Simulation summary

tetragonal Sr2IrZn3Ge4 (space group P-4m2, #115)
functional: r2SCAN
volume per atom: 19.8 Å³/atom

monoclinic NaFeCmWO6 (space group P21, #4)
functional: r2SCAN+U
volume per atom: 12.0 Å³/atom